Computed values

[MACE-MPA-0 (machine-learned potential)] monoclinic CoInRu₄ (space group Pm): energy of formation = 0.23 eV per atom